First-principles data

At the B3LYP-D4/C-PCM with 12 explicit outer waters level, the aqueous species CrF4(H2O)2⁻ (octahedral, quartet) shows an average chromium–fluorine bond length of 1.914 Å, a mean Cr–O(water) bond distance of 2.040 Å, a hydrogen-bond number N_HB (donor: solute, acceptor: outer waters) of 4 and a number of solute–outer water hydrogen bonds with the solute as acceptor of 7. According to B3LYP-D4/C-PCM with 12 explicit outer waters, aqueous [CrO3F2]²⁻ (trigonal bipyramidal, singlet) has an average chromium–fluorine bond length of 1.964 Å, an average Cr=O bond length of 1.613 Å, a hydrogen-bond number N_HB (donor: solute, acceptor: outer waters) of 0.00 and a number of solute–outer water hydrogen bonds with the solute as acceptor of 8. According to B3LYP-D4/C-PCM with 12 explicit outer waters, [CrF4(OH)(H2O)]²⁻ dissolved in water (octahedral, quartet) has an average chromium–fluorine bond length of 1.935 Å, an average Cr–OH bond length of 1.940 Å, a mean Cr–O(water) bond distance of 2.091 Å, a hydrogen-bond number N_HB (donor: solute, acceptor: outer waters) of 3 and a number of solute–outer water hydrogen bonds with the solute as acceptor of 9. According to B3LYP-D4/C-PCM with 12 explicit outer waters, the aqueous species CrOF5⁻ (octahedral, singlet) has an average chromium–fluorine bond length of 1.818 Å, an average Cr=O bond length of 1.539 Å, a hydrogen-bond number N_HB (donor: solute, acceptor: outer waters) of 0.00 and a number of solute–outer water hydrogen bonds with the solute as acceptor of 3.